α-cristobalite SiO2(101) with 4.9 single silanols per nm², reaction O-Cu(hfac)* + H2O → O-Cu(OH)* + Hhfac (co-reactant's ligand exchange; following O-H* + Cu(hfac)2 → O-Cu(hfac)* + Hhfac; the grafted Cu is bonded to one O of the surface), 1.63 nm² cell by transition-state theory on ωB97M-V//r2SCAN+rVV10 (remark: r2SCAN+rVV10 missed its lab check on barriers; a higher saddle may lie on the way; the products lie above the transition state) => log10 of the rate constant of crossing the barrier in s⁻¹ (from the adsorbed state, 400 °C) 2.7